According to PBE+D3(BJ), a nanosheet of LuLaTe6 (Amm2) (1 monolayer) has a density of states within about 0.2 eV of the Fermi level of 0.232 states/eV per atom.